Calculated properties

Task: estimate the SevenNet-l3i5 (machine-learned potential) result for tetragonal MgTaNbO6 (#113).
Answer: E_f -2.7 eV per atom

Task: estimate the PW91 result for a (11-20) film of MgAl2 (about 7 Å thick ({110} on the underlying cubic axes), with Cd for the outermost Al).
Answer: work function 3.7 eV